DFT results

[DFT (r2SCAN)] SrGaF5 (space group C2/c, monoclinic): ratio of bulk modulus to shear modulus = 2.67, speed of longitudinal sound waves = 5.23 km/s, transverse sound velocity = 2.62 km/s, Debye sound velocity vD = 2.93 km/s, Debye characteristic temperature = 350 K, κph,min = 0.94 W/m-K
[r2SCAN+rVV10] C5H9LiO2 (space group P2_1/c, monoclinic): ratio of bulk modulus to shear modulus = 2.16, speed of longitudinal sound waves = 4.11 km/s, transverse sound velocity = 2.20 km/s, Debye sound velocity vD = 2.46 km/s, Debye characteristic temperature = 360 K, κph,min = 1.1 W/m-K
[DFT (r2SCAN)] MgHgS2 (space group I-42d): ratio of bulk modulus to shear modulus = 3.33, speed of longitudinal sound waves = 4.08 km/s, transverse sound velocity = 1.89 km/s, Debye sound velocity vD = 2.13 km/s, Debye characteristic temperature = 219 K, κph,min = 0.52 W/m-K
[DFT (r2SCAN)] Pb3(SeO3)2Cl2 (space group C2/c, monoclinic): ratio of bulk modulus to shear modulus = 1.71, speed of longitudinal sound waves = 2.94 km/s, transverse sound velocity = 1.69 km/s, Debye sound velocity vD = 1.87 km/s, Debye characteristic temperature = 209 K, κph,min = 0.49 W/m-K
[DFT (r2SCAN)] LaPt2In (space group P6_3/mmc, hexagonal) (remark: metallic, and in good metals electrons carry most of the heat): ratio of bulk modulus to shear modulus = 2.95, speed of longitudinal sound waves = 3.56 km/s, transverse sound velocity = 1.72 km/s, Debye sound velocity vD = 1.93 km/s, Debye characteristic temperature = 205 K, κph,min = 0.50 W/m-K
[DFT (r2SCAN)] RuCuP (space group Pmn2_1, orthorhombic) (remark: metallic, and in good metals electrons carry most of the heat): ratio of bulk modulus to shear modulus = 2.60, speed of longitudinal sound waves = 5.69 km/s, transverse sound velocity = 2.87 km/s, Debye sound velocity vD = 3.22 km/s, Debye characteristic temperature = 398 K, κph,min = 1.1 W/m-K
[DFT (r2SCAN)] La4Pd5Pt2 (space group P2/m, monoclinic) (remark: metallic, and in good metals electrons carry most of the heat): ratio of bulk modulus to shear modulus = 3.68, speed of longitudinal sound waves = 3.64 km/s, transverse sound velocity = 1.63 km/s, Debye sound velocity vD = 1.84 km/s, Debye characteristic temperature = 194 K, κph,min = 0.48 W/m-K
[DFT (r2SCAN)] BaMg11 (space group I41/amd) (remark: metallic, and in good metals electrons carry most of the heat): ratio of bulk modulus to shear modulus = 1.20, speed of longitudinal sound waves = 5.73 km/s, transverse sound velocity = 3.60 km/s, Debye sound velocity vD = 3.96 km/s, Debye characteristic temperature = 398 K, κph,min = 0.82 W/m-K
[DFT (r2SCAN)] PtAg2Au9 (space group P4/mmm, tetragonal) (remark: metallic, and in good metals electrons carry most of the heat): ratio of bulk modulus to shear modulus = 5.69, speed of longitudinal sound waves = 3.27 km/s, transverse sound velocity = 1.23 km/s, Debye sound velocity vD = 1.40 km/s, Debye characteristic temperature = 161 K, κph,min = 0.48 W/m-K
[DFT (r2SCAN)] Tb8Rh5C12 (space group C2/m, monoclinic) (remark: metallic, and in good metals electrons carry most of the heat): ratio of bulk modulus to shear modulus = 1.93, speed of longitudinal sound waves = 4.83 km/s, transverse sound velocity = 2.68 km/s, Debye sound velocity vD = 2.98 km/s, Debye characteristic temperature = 362 K, κph,min = 0.94 W/m-K
[r2SCAN+rVV10] Y2InTe4 (space group Fd-3m, cubic) (remark: metallic, and in good metals electrons carry most of the heat): ratio of bulk modulus to shear modulus = 3.78, speed of longitudinal sound waves = 3.12 km/s, transverse sound velocity = 1.38 km/s, Debye sound velocity vD = 1.56 km/s, Debye characteristic temperature = 140 K, κph,min = 0.30 W/m-K
[DFT (r2SCAN)] TiFeAl2 (space group F-43m, cubic): ratio of bulk modulus to shear modulus = 1.77, speed of longitudinal sound waves = 6.35 km/s, transverse sound velocity = 3.61 km/s, Debye sound velocity vD = 4.01 km/s, Debye characteristic temperature = 498 K, κph,min = 1.3 W/m-K
[DFT (r2SCAN)] ErCo(CN)6 (space group P6_3/mmc, hexagonal): ratio of bulk modulus to shear modulus = 3.52, speed of longitudinal sound waves = 6.22 km/s, transverse sound velocity = 2.82 km/s, Debye sound velocity vD = 3.18 km/s, Debye characteristic temperature = 339 K, κph,min = 0.85 W/m-K
[DFT (r2SCAN)] La3YCu2 (space group Pmc2_1, orthorhombic) (remark: metallic, and in good metals electrons carry most of the heat): ratio of bulk modulus to shear modulus = 2.44, speed of longitudinal sound waves = 3.23 km/s, transverse sound velocity = 1.66 km/s, Debye sound velocity vD = 1.86 km/s, Debye characteristic temperature = 184 K, κph,min = 0.40 W/m-K
[r2SCAN+U] Ba2Cr2Ti4O13 (space group C2/m, monoclinic): ratio of bulk modulus to shear modulus = 1.89, speed of longitudinal sound waves = 7.04 km/s, transverse sound velocity = 3.92 km/s, Debye sound velocity vD = 4.36 km/s, Debye characteristic temperature = 559 K, κph,min = 1.5 W/m-K
[DFT (r2SCAN)] VCrMnRu (space group F-43m, cubic) (remark: metallic, and in good metals electrons carry most of the heat): ratio of bulk modulus to shear modulus = 1.70, speed of longitudinal sound waves = 6.06 km/s, transverse sound velocity = 3.48 km/s, Debye sound velocity vD = 3.87 km/s, Debye characteristic temperature = 484 K, κph,min = 1.3 W/m-K
[DFT (r2SCAN)] LaAgBiO (space group P4/nmm) (remark: metallic, and in good metals electrons carry most of the heat): ratio of bulk modulus to shear modulus = 2.75, speed of longitudinal sound waves = 3.32 km/s, transverse sound velocity = 1.64 km/s, Debye sound velocity vD = 1.84 km/s, Debye characteristic temperature = 191 K, κph,min = 0.45 W/m-K
[DFT (r2SCAN)] Zr2CrPd9 (space group P4/mmm, tetragonal) (remark: metallic, and in good metals electrons carry most of the heat): ratio of bulk modulus to shear modulus = 2.17, speed of longitudinal sound waves = 5.16 km/s, transverse sound velocity = 2.76 km/s, Debye sound velocity vD = 3.08 km/s, Debye characteristic temperature = 367 K, κph,min = 0.95 W/m-K
[DFT (r2SCAN)] Sr2Pt4Zn3Sn (space group P-4m2, tetragonal) (remark: metallic, and in good metals electrons carry most of the heat): ratio of bulk modulus to shear modulus = 3.58, speed of longitudinal sound waves = 3.62 km/s, transverse sound velocity = 1.63 km/s, Debye sound velocity vD = 1.84 km/s, Debye characteristic temperature = 201 K, κph,min = 0.52 W/m-K
[r2SCAN+rVV10] Sc5HfSb6 (space group C2/m, monoclinic) (remark: metallic, and in good metals electrons carry most of the heat): ratio of bulk modulus to shear modulus = 1.70, speed of longitudinal sound waves = 4.69 km/s, transverse sound velocity = 2.69 km/s, Debye sound velocity vD = 2.99 km/s, Debye characteristic temperature = 305 K, κph,min = 0.66 W/m-K
[r2SCAN+U] Ba8Mn8O23 (space group Amm2, orthorhombic): ratio of bulk modulus to shear modulus = 2.17, speed of longitudinal sound waves = 5.21 km/s, transverse sound velocity = 2.78 km/s, Debye sound velocity vD = 3.11 km/s, Debye characteristic temperature = 386 K, κph,min = 1.0 W/m-K
[r2SCAN+U] MnInZrF7 (space group Cmcm): ratio of bulk modulus to shear modulus = 2.89, speed of longitudinal sound waves = 4.82 km/s, transverse sound velocity = 2.35 km/s, Debye sound velocity vD = 2.64 km/s, Debye characteristic temperature = 317 K, κph,min = 0.86 W/m-K
[DFT (r2SCAN)] Ni3Ir (space group C2/m, monoclinic) (remark: metallic, and in good metals electrons carry most of the heat): ratio of bulk modulus to shear modulus = 2.05, speed of longitudinal sound waves = 5.56 km/s, transverse sound velocity = 3.02 km/s, Debye sound velocity vD = 3.37 km/s, Debye characteristic temperature = 443 K, κph,min = 1.3 W/m-K
[DFT (r2SCAN)] Y2Si3 (space group Cmcm, orthorhombic) (remark: metallic, and in good metals electrons carry most of the heat): ratio of bulk modulus to shear modulus = 1.77, speed of longitudinal sound waves = 6.16 km/s, transverse sound velocity = 3.50 km/s, Debye sound velocity vD = 3.89 km/s, Debye characteristic temperature = 427 K, κph,min = 0.99 W/m-K